{"formula": "Hf2ZrS6", "case": "antimony on the sulfur site (next to 3 Hf) in a sheet, 1 out of 18", "xc": "DFT-LDA", "WF [eV]": 5.71}
{"formula": "BiSb3SeTe5", "case": "neutral tellurium vacancy (site 2 of 5) in a sheet, periodic cell with 20 atoms", "xc": "DFT (PBEsol)", "remark": "doubtful", "EA [eV]": 4.40}
{"formula": "Cd3Zn3S4Se2", "sg": "P3m1", "xc": "DFT (PBEsol)", "volume [Å^3/atom]": 23.1}
{"formula": "LaCu2Sn2", "sg": "P4/nmm", "case": "(100) slab, film 6.8 angstroms in thickness", "xc": "DFT (PBE)", "WF [eV]": 3.95}